DFT results

ZrSi2 (space group Cmcm), interstitial Cl, another low site, Cl takes a site of Si and pushes that atom out, Cl next to 2 Zr and 7 Si, host Si displaced off the lattice sites, 0.58 Å from the nearest ideal Si site
functional: r2SCAN
remark: not checked against measurements
energy relative to the most stable r2SCAN site (Cl with 2 Zr and 7 Si neighbors, host Si displaced off the lattice sites) excluding zero-point energy: 0.03 eV